Simulation summary

At the PET-OMat-S (machine-learned potential) level, aluminum carbide (Al₂C) (#164) shows an atomic volume of 12 Å³ per atom. According to r2SCAN, Sr₈BiSb₃O₂ (#38) has an atomic volume of 31 Å³ per atom. According to SevenNet-0 (machine-learned potential), Rh₂Al₃ intermetallic (#164) has an atomic volume of 16 Å³ per atom. At the MACE-MPA-0+D3(BJ) (machine-learned potential) level, Hf₂SnS₂Se₄ (#8) shows an atomic volume of 24 Å³ per atom.